Computed values

homoepitaxial Pt adatom at a close-packed step on Pt(100)
functional: transition-state theory on PBEsol with r2SCAN+rVV10's prefactor
remark: the same calculation in r2SCAN+rVV10 missed its lab check on barriers
per-path rate constant for hopping along the foot of the step at 25 °C: 0.47 s⁻¹
per-path rate constant for hopping along the foot of the step at 100 °C: 180 s⁻¹
per-path rate constant for hopping along the foot of the step at 250 °C: 150000 s⁻¹
per-path rate constant for hopping along the foot of the step at 400 °C: 6.5e+06 s⁻¹

a single Hf adatom at a B step (with a triangular microfacet) of Pd(111)
functional: transition-state theory on PBEsol
remark: the same calculation in r2SCAN+rVV10 missed its lab check on barriers; the adatom is metastable, as it's lower once it enters or rearranges the surface; a lower route may have been missed; the program warned about an electronic state
per-path rate constant for hopping along the foot of the step at 25 °C: 31000 s⁻¹
per-path rate constant for hopping along the foot of the step at 100 °C: 1.1e+06 s⁻¹
per-path rate constant for hopping along the foot of the step at 250 °C: 6.5e+07 s⁻¹
per-path rate constant for hopping along the foot of the step at 400 °C: 6.2e+08 s⁻¹

isolated Mn adatom at the A step of stepped Mg(0001) (square microfacet)
functional: transition-state theory on PBEsol with r2SCAN+rVV10's prefactor
remark: the same calculation in r2SCAN+rVV10 missed its lab check on barriers; the adatom is metastable, as it's lower once it enters or rearranges the surface
per-path rate constant for hopping along the foot of the step at 25 °C: 2.1e+06 s⁻¹
per-path rate constant for hopping along the foot of the step at 100 °C: 3.6e+07 s⁻¹
per-path rate constant for hopping along the foot of the step at 250 °C: 9.3e+08 s⁻¹
per-path rate constant for hopping along the foot of the step at 400 °C: 5.7e+09 s⁻¹

single Ru adatom at a square-microfacet (A-type) step on Ru(0001) with W occupying every third site along its edge
functional: transition-state theory on PBEsol
remark: the same calculation in r2SCAN+rVV10 missed its lab check on barriers; the added element's arrangement is assumed
per-path rate constant for hopping along the foot of the step at 25 °C: 4.9e-11 s⁻¹
per-path rate constant for hopping along the foot of the step at 100 °C: 2.1e-06 s⁻¹
per-path rate constant for hopping along the foot of the step at 250 °C: 0.40 s⁻¹
per-path rate constant for hopping along the foot of the step at 400 °C: 340 s⁻¹

single manganese adatom at the B-type step edge, with its triangular microfacet, on rhenium (0001)
functional: transition-state theory on RPBE with r2SCAN+rVV10's prefactor
remark: the same calculation in r2SCAN+rVV10 missed its lab check on barriers
per-path rate constant for hopping along the foot of the step at 25 °C: 9.2e+08 s⁻¹
per-path rate constant for hopping along the foot of the step at 100 °C: 4e+09 s⁻¹
per-path rate constant for hopping along the foot of the step at 250 °C: 2.1e+10 s⁻¹
per-path rate constant for hopping along the foot of the step at 400 °C: 5.4e+10 s⁻¹

Pd adatom at a close-packed Ir(100) step
functional: transition-state theory on PBEsol with r2SCAN+rVV10's prefactor
remark: the same calculation in r2SCAN+rVV10 missed its lab check on barriers
per-path rate constant for hopping along the foot of the step at 25 °C: 74 s⁻¹
per-path rate constant for hopping along the foot of the step at 100 °C: 11000 s⁻¹
per-path rate constant for hopping along the foot of the step at 250 °C: 3.2e+06 s⁻¹
per-path rate constant for hopping along the foot of the step at 400 °C: 7.4e+07 s⁻¹

Al adatom at a close-packed Ag(100) step
functional: transition-state theory on RPBE with r2SCAN+rVV10's prefactor
remark: the same calculation in r2SCAN+rVV10 missed its lab check on barriers
per-path rate constant for hopping along the foot of the step at 25 °C: 1.8e+06 s⁻¹
per-path rate constant for hopping along the foot of the step at 100 °C: 3.7e+07 s⁻¹
per-path rate constant for hopping along the foot of the step at 250 °C: 1.1e+09 s⁻¹
per-path rate constant for hopping along the foot of the step at 400 °C: 7.6e+09 s⁻¹

Zn adatom at a close-packed Rh(100) step
functional: transition-state theory on RPBE with PBEsol's prefactor
remark: the same calculation in r2SCAN+rVV10 missed its lab check on barriers
per-path rate constant for hopping along the foot of the step at 25 °C: 660000 s⁻¹
per-path rate constant for hopping along the foot of the step at 100 °C: 1.5e+07 s⁻¹
per-path rate constant for hopping along the foot of the step at 250 °C: 5.6e+08 s⁻¹
per-path rate constant for hopping along the foot of the step at 400 °C: 4.1e+09 s⁻¹

Ti adatom at a close-packed Ta(110) step
functional: transition-state theory on RPBE with PBEsol's prefactor
remark: the same calculation in r2SCAN+rVV10 missed its lab check on barriers; functionals disagree on its spin
per-path rate constant for hopping along the foot of the step at 25 °C: 9.2e+06 s⁻¹
per-path rate constant for hopping along the foot of the step at 100 °C: 1.2e+08 s⁻¹
per-path rate constant for hopping along the foot of the step at 250 °C: 2.2e+09 s⁻¹
per-path rate constant for hopping along the foot of the step at 400 °C: 1.1e+10 s⁻¹